Computed values

formula, space group, system, method, remark, magnetic moment per atom [μ_B/atom]
TlRuF6, #166, -, DFT (LDA), -, 0.4
Fe12Ga3Ge, Imm2, -, DFT-r2SCAN, -, 1.8
Ti2ZrMoSe6S2, C2, -, r2SCAN+rVV10, -, 0.2
FeMn3Hf2, -, "(10-10)-oriented film, ca. 12 Å thick, in the ordered crystal's own setting", BLYP, -, 0.7
Co10FeMn3, #6, -, DFT-PBEsol, -, 1.1
Cu2PdNi5Pt4, #107, -, DFT-PBEsol, -, 0.3
Al8W3, -, "(100)-oriented film, ~13 Å thick ({320} of the parent tetragonal lattice), outermost Al replaced by Co", DFT-r2SCAN, doubtful: the cell isn't fully relaxed, 0.1
ordered Co2Si0.5Ge0.5, #31, -, DFT-PBEsol, -, 0.2
L12 CrPt3, Pm-3m, "(111) surface, 8.9 Å film", DFT-r2SCAN, -, 0.8
SnCoMn2, #216, "(110) surface, thickness t = 4.2 Å", DFT-r2SCAN, -, 2.3
Co2NbTe3, #11, "nanosheet, 1L nanosheet", DFT-HSE06, -, 0.5
WVO4, Pmn21, -, r2SCAN+rVV10, -, 0.4
MnBSi, P21/m, "(010) surface, 7.1 Å film", DFT (LDA), -, 0.1
Tm2Ni2Al, Immm, -, DFT-r2SCAN, -, 0.7
EuCd2Sb2, P-3m1, "(10-11) surface, 10.7 Å film", DFT-r2SCAN, -, 1.4
MgMnP, P4/nmm, "(100) surface, 9.3 Å film", HSEsol, -, 1.3